Simulation summary

DFT (PBE) run on Co2Ir2NiCu3 (P1), (001) plane strained biaxially by +0.8% finished: net magnetic moment μ = 0.56 μB/atom
DFT (PBE) run on fluorite-type CrO2 finished: net magnetic moment μ = 0.67 μB/atom [lab value: CrO2 (P42/mnm): saturation moment per atom 0.677 μB (extrapolated to 0 K)]